First-principles data

crystal  space group  system  theory  result
monoclinic intermetallic TaNbNi2Al4  Cm, monoclinic  pressure: 2.5 GPa  PBEsol  longest distance from Ta to its first shell of neighbours 2.796 Å; change in volume -1.575 %
monoclinic YTaO4 (yttrium orthotantalate)  C2/m, monoclinic  ε_[100] = -3%, uniaxial  PBE  longest distance from Ta to its first shell of neighbours 2.269 Å; mean transverse strain 0.950 %
Ta2O5  Pmm2  -  PBE  longest distance from Ta to its first shell of neighbours 2.415 Å
orthorhombic ScTaB2 (scandium tantalum boride)  Pmn2_1, orthorhombic  ε_[010] = +1.5%, uniaxial  PBEsol  longest distance from Ta to its first shell of neighbours 2.610 Å; mean transverse strain -0.293 %
orthorhombic ZrTaTi2Si4 (zirconium tantalum titanium silicide)  Pmm2, orthorhombic  pressure: 12 GPa  PBEsol  longest distance from Ta to its first shell of neighbours 2.909 Å; change in volume -7.792 %
monoclinic Ta2Nb3TiC6 (tantalum niobium titanium carbide)  Pm, monoclinic  ε_[010] = -2.4%, uniaxial  r2SCAN  longest distance from Ta to its first shell of neighbours 2.245 Å; mean transverse strain 0.547 %
orthorhombic HfTa2TiSi4 (hafnium tantalum titanium silicide)  Pmmm, orthorhombic  pressure: 15 GPa  PBEsol  longest distance from Ta to its first shell of neighbours 2.920 Å; change in volume -7.680 %
monoclinic intermetallic Ta3V  P2/m, monoclinic  biaxial ε_∥ = +1.6%, (001) plane  PBEsol  longest distance from Ta to its first shell of neighbours 3.306 Å; strain normal to the (001) plane -1.903 %
orthorhombic Pb2BiTaO6 (lead bismuth tantalum oxide)  Amm2, orthorhombic  biaxial ε_∥ = +1.5%, (100) plane  PBEsol  longest distance from Ta to its first shell of neighbours 1.912 Å; strain normal to the (100) plane -0.956 %
TaPtAl2  Pmc21  +2% uniaxial strain along [001]  PBEsol  longest distance from Ta to its first shell of neighbours 2.984 Å; mean transverse strain -0.635 %
orthorhombic ordered Ta0.5Nb0.5P  Imm2, orthorhombic  biaxial ε_∥ = -2.4%, (010) plane  PBE  longest distance from Ta to its first shell of neighbours 2.529 Å; strain normal to the (010) plane 2.170 %
orthorhombic Ta2NbSi6 (tantalum niobium silicide)  C222, orthorhombic  pressure: 7.5 GPa  PBE  longest distance from Ta to its first shell of neighbours 2.800 Å; change in volume -3.752 %
ZrTaW2Si8  C222  -1% uniaxial strain along [100]  PBEsol  longest distance from Ta to its first shell of neighbours 3.240 Å; mean transverse strain 0.225 %
orthorhombic TaTi3Si4 (tantalum titanium silicide)  Pmmm, orthorhombic  -  LDA  longest distance from Ta to its first shell of neighbours 2.855 Å
TiTa  Cmmm  -1.2% uniaxial strain along [100]  PBE  longest distance from Ta to its first shell of neighbours 2.841 Å; mean transverse strain 0.515 %
Ta2IrCo5  Amm2  -2.4% biaxial strain in the (010) plane  PBEsol  longest distance from Ta to its first shell of neighbours 2.668 Å; strain normal to the (010) plane 2.211 %
orthorhombic Ta3CN2  Amm2, orthorhombic  biaxial ε_∥ = -0.5%, (001) plane  PBE  longest distance from Ta to its first shell of neighbours 2.188 Å; strain normal to the (001) plane 0.368 %
monoclinic ordered Ta0.5Nb0.5N  C2, monoclinic  biaxial ε_∥ = -0.5%, (010) plane  PBE  longest distance from Ta to its first shell of neighbours 2.171 Å; strain normal to the (010) plane 0.348 %
monoclinic TaVMoO8 (tantalum vanadium molybdenum oxide)  Cm, monoclinic  biaxial ε_∥ = -2.25%, (010) plane  PBEsol  longest distance from Ta to its first shell of neighbours 2.043 Å; strain normal to the (010) plane 1.235 %
LaTaSe4  Cmc21  at 1 GPa  r2SCAN  longest distance from Ta to its first shell of neighbours 2.784 Å; change in volume -2.229 %
monoclinic ordered Ta0.6Nb0.4C  Cm, monoclinic  ε_[001] = +0.5%, uniaxial  PBEsol  longest distance from Ta to its first shell of neighbours 2.264 Å; mean transverse strain -0.174 %
Ta2WReS8  Pmm2  +1% biaxial strain in the (010) plane  PBE+D3(BJ)  longest distance from Ta to its first shell of neighbours 2.460 Å; strain normal to the (010) plane -0.260 %
monoclinic intermetallic TaNbMo3  Cm, monoclinic  ε_[010] = +2%, uniaxial  PBEsol  longest distance from Ta to its first shell of neighbours 3.240 Å; mean transverse strain -0.537 %
monoclinic HfTi2TaSi8 (hafnium titanium tantalum silicide)  Pm, monoclinic  pressure: 4 GPa  r2SCAN  longest distance from Ta to its first shell of neighbours 2.796 Å; change in volume -2.685 %